With rigid-ion Morse (force field), we obtain for Si₂GeO₆ [C2, no. 5] an energy of mixing from GeO2 and SiO2 in the P3121 structure of 7.776 meV/atom.